Computed values

## Ni$_3$MnBa$_4$As$_4$N$_2$ (P1)
DFT (PBEsol) results
mean atomic volume: 20.2 Å3/atom

## Ni$_6$Co$_2$Cu$_3$Al intermetallic (Immm)
EAM (force field) results
G$_H$: 63.10 GPa
aggregate Young's modulus Y (VRH): 165.4 GPa
max. Γ phonon freq. (computed cell): 333.4 1/cm
energy of mixing ΔE$_{mix}$ (reference states: Ni$_6$Cu$_5$Al and Ni$_6$Co$_5$Al, both in space group Immm): 5.737 meV atom⁻¹
Poisson's ratio (Voigt–Reuss–Hill average): 0.310
longitudinal wave velocity of the polycrystalline aggregate: 5.266 km/s